Calculated properties

formula  space group  case  theory  remark  local spin population from Voronoi analysis [electrons]
HfO2  Pca21  W on Hf's site, charge -2, spin 1, about C1 symmetry, nucleus: Hf with 7 O at 2.04 to 2.30 Å and 1 W at 2.88 Å, 2.88 Å from the atom with the most spin  DD-PBE0 on HSE06 geometries  this charge is never the stable one; the electron may be partly the host's own  -0.040